r²SCAN+U predicts that LaMnCrO6 (P-31c, trigonal) has a shortest Cr–O distance of 1.86 Å, a shortest Mn–O distance of 1.88 Å and a shortest La–O distance of 2.44 Å.